Computed values

[DFT (LDA)] tetragonal Fe7Co5Pd2 in P4/mmm: electronic density of states near the Fermi level (within about 0.4 eV) = 1.006 states/eV per atom, spin polarization near the Fermi level = -56.32 %, largest single-site spin moment (m_max) = 2.709 Bohr magnetons
[rev-vdW-DF2] hexagonal LaRh6Sn4 in P-6m2, indium on the tin site (6-fold site), 12.5% In: electronic density of states near the Fermi level (within about 0.4 eV) = 0.531 states/eV per atom